Computed values

formula  symmetry  system  method  remark  formation energy [eV per atom]  expt.
ZnAu2GeS4  I-42m  -  r2SCAN  -  -0.3  -
TiRuNi$_2$Si$_8$  Cmmm, No. 65  -  revPBE  doubtful: it includes the strain energy of another functional's geometry  -0.2  -
ordered Li$_{0.8}$Na$_{0.2}$F  I4/mmm, No. 139  -  optB88-vdW  doubtful: it includes the strain energy of another functional's geometry  -3.1  -
ZrGe$_5$N$_8$  R-3m, No. 166  -  r2SCAN  doubtful: it includes the strain energy of another functional's geometry  -0.2  -
ZnCoNiO4  Imma  -  PBE  -  -1.1  -
In7GaPSb7  Cm  -  PBEsol  -  -0.1  -
ordered Sn$_{0.5}$Ge$_{0.5}$  P6$_3$mc, No. 186  -  PBE  doubtful: it includes the strain energy of another functional's geometry  0.1  -
Ga$_2$AlP$_3$  Cmc2$_1$, No. 36  Cmc21 configuration, 44% heteroatomic pairs  r2SCAN  doubtful: it includes the strain energy of another functional's geometry  -0.6  -
cubic Laves phase lanthanum dialuminide  -  -  PBE  -  -0.5  formation enthalpy -151 kJ/mol, or -0.5217 eV/atom (cubic, 298 K)
InGaAlN$_3$  Imm2, No. 44  -  revPBE  -  0.0  -
BeZnSeTe  P3m1, No. 156  -  PET-MAD-S 1.6 (machine-learned potential)  -  -0.6  -
Hf$_3$Se$_5$Te  P3m1, No. 156  -  PBE+D3(BJ)  -  -1.2  -
ZrSSe  P-3m1, No. 164  -  PBE+D3(BJ)  -  -1.5  -
TaV$_2$N$_3$  Cm, No. 8  -  PBEsol  -  -1.4  -
Li$_3$AgO$_3$  P4$_2$/mnm, No. 136  -  PBE  -  -1.4  -
InGaNAs  Pmm2, No. 25  -  PBE+D3(BJ)  -  0.0  -
PbAl$_2$ZrO$_6$  P-3m1, No. 164  -  PBE  -  -2.5  -
Cd4SSe2Te  P3m1  -  PBE+D3  doubtful: it includes the strain energy of another functional's geometry  -0.6  -
La$_4$FeRu$_3$Si$_4$  I-42m, No. 121  -  MS2  doubtful: it includes the strain energy of another functional's geometry  -0.7  -
Ge$_2$Sc$_2$O$_5$  P-3m1, No. 164  -  rev-vdW-DF2  -  -2.3  -
Ba$_3$HfSn$_2$O$_9$  P-3m1, No. 164  -  SevenNet-l3i5 (machine-learned potential)  -  -2.6  -
MnRuCo2Pb2  P-3m1  -  PBE  -  0.4  -
Ni$_6$BSi$_2$  P-62m, No. 189  -  revPBE  doubtful: it includes the strain energy of another functional's geometry  -0.5  -
tin monophosphide  I4mm, No. 107  -  r2SCAN  doubtful: it includes the strain energy of another functional's geometry  0.0  -
HfRuCrN3  I4mm  -  PBEsol  -  -0.7  -
W$_2$Ru$_3$  R-3m, No. 166  -  PET-OMat-S (machine-learned potential)  -  0.2  -
Ti$_3$Co$_3$GeSi$_2$  P-62m, No. 189  -  PW91  doubtful: it includes the strain energy of another functional's geometry  -0.7  -
GdAsO4  I41/amd  -  PBE+U  -  -2.8  -
SnGeRhVS$_6$  -  freestanding sheet  optB86b-vdW  doubtful: it includes the strain energy of another functional's geometry  -0.5  -
Ti3Co3Ge2Si  P-62m  -  PBEsol  -  -0.7  -
CoFe$_3$  C2/m, No. 12  -  PBE  -  0.1  -
Ni$_3$Cu  Pmmm, No. 47  -  AM05  -  0.0  -